Crystal & Space group & System & Method & Result \\
\hline
InClBr$_2$ & C2, no. 5 & atomically thin sheet, 3L & HSE06+D3 & mean nearest-neighbor separation 2.612 Å; out-of-plane distance between the outermost atoms 16.11 Å; average interlayer spacing 6.471 Å \\
Sr$_6$Pt$_2$Pd & - & (10$\bar{1}$0) slab, slab thickness of about 13 Å, indexed in the ordered cell, Pt atoms nearest the surface replaced with Ni & DFT-PBEsol & mean nearest-neighbor separation 2.905 Å; out-of-plane distance between the outermost atoms 10.37 Å; nearest-neighbour distance from a substitution site to the rest of the slab 2.835 Å \\
CoBr$_2$ & P$\bar{3}$m1, no. 164 & atomically thin sheet, 2L & r2SCAN+rVV10 & mean nearest-neighbor separation 2.579 Å; out-of-plane distance between the outermost atoms 8.967 Å; average interlayer spacing 6.109 Å \\
Y$_2$Rh$_3$Si & P6$_3$/mmc, no. 194 & (10$\bar{1}$0) surface, film thickness 14.2 Å & DFT (r2SCAN) & mean nearest-neighbor separation 2.605 Å; height difference between the highest and lowest nuclei in the film 12.91 Å; closest atom–atom distance 2.434 Å \\
Sc$_4$FeRh$_3$ & I4/mmm, no. 139 & (1 0 0) surface, film thickness 11.2 Å & DFT-PBEsol & mean nearest-neighbor separation 2.672 Å; height difference between the highest and lowest nuclei in the film 9.064 Å; closest atom–atom distance 2.591 Å \\
Mg2BrI3 & Pm & sheet, 1 layer & HSE06+D3 & mean nearest-neighbor separation 2.807 Å; out-of-plane distance between the outermost atoms 3.404 Å; a 4.086 Å; b 7.052 Å \\
ScNbRuRh & F$\bar{4}$3m, no. 216 & (1 1 0) surface, film thickness 13.4 Å & DFT (r2SCAN) & mean nearest-neighbor separation 2.667 Å; height difference between the highest and lowest nuclei in the film 11.86 Å; closest atom–atom distance 2.529 Å \\
LaCu$_2$InO$_4$ & P$\bar{3}$m1, no. 164 & (11$\bar{2}$0) surface, film thickness 7.2 Å & hybrid DFT (HSE06) & mean nearest-neighbor separation 1.910 Å; height difference between the highest and lowest nuclei in the film 5.620 Å; closest atom–atom distance 1.802 Å \\
FeW3 & Fm-3m & (110) surface, 8.7 Å film & DFT-PBEsol & mean nearest-neighbor separation 2.595 Å; height difference between the highest and lowest nuclei in the film 6.474 Å; closest atom–atom distance 2.545 Å \\
ordered Ga$_{0.75}$Al$_{0.25}$P$_{0.25}$Sb$_{0.75}$ & P3m1, no. 156 & (11$\bar{2}$0) surface, film thickness 6.3 Å & hybrid DFT (HSE06) & mean nearest-neighbor separation 2.525 Å; height difference between the highest and lowest nuclei in the film 4.851 Å; closest atom–atom distance 2.305 Å \\
MgNiSn$_2$ & Cmmm, no. 65 & (1 0 0) surface, film thickness 11.5 Å & DFT (r2SCAN) & mean nearest-neighbor separation 2.610 Å; height difference between the highest and lowest nuclei in the film 9.285 Å; closest atom–atom distance 2.577 Å \\
Cs2MnSnTe4 & Fddd & (001) surface, 12.7 Å film & DFT-PBEsol & mean nearest-neighbor separation 3.012 Å; height difference between the highest and lowest nuclei in the film 9.519 Å; closest atom–atom distance 2.717 Å \\
Si$_3$C & Cmcm, no. 63 & (0 0 1) surface, film thickness 10.0 Å & DFT (r2SCAN) & mean nearest-neighbor separation 1.858 Å; height difference between the highest and lowest nuclei in the film 8.020 Å; closest atom–atom distance 1.786 Å \\
SrPt$_2$In$_2$ & C2/m, no. 12 & (1 1 0) surface, film thickness 12.1 Å & DFT (r2SCAN) & mean nearest-neighbor separation 2.777 Å; height difference between the highest and lowest nuclei in the film 11.08 Å; closest atom–atom distance 2.690 Å \\
PtZnIn & F$\bar{4}$3m, no. 216 & (1 1 0) surface, film thickness 4.3 Å & DFT (r2SCAN) & mean nearest-neighbor separation 2.552 Å; height difference between the highest and lowest nuclei in the film 2.690 Å; closest atom–atom distance 2.477 Å \\
ScAl2 & P6/mmm & (11-20) surface, 13.4 Å film & DFT (r2SCAN) & mean nearest-neighbor separation 2.733 Å; height difference between the highest and lowest nuclei in the film 11.47 Å; closest atom–atom distance 2.581 Å \\